{"compound": "Ti 2-mer on clean Ge(100) reconstructed p(2×2) with buckled dimers", "system": "energetically lowest form found, including reactive binding to the surface", "method": "r2SCAN+rVV10", "remark": "it reacts with the surface, and a lower structure may well be missing", "minimum Ti–Ti distance within the cluster [Å]": 3.42, "distance to the nearest surface Ge atom [Å]": 2.54, "Bader net charge on the supported cluster (positive = electron-deficient) [e]": 2.58, "total Hirshfeld spin moment of the cluster [μ_B]": 0.0, "E_adh (vs. isolated cluster at its as-adsorbed geometry, positive if bound) [eV]": 8.95}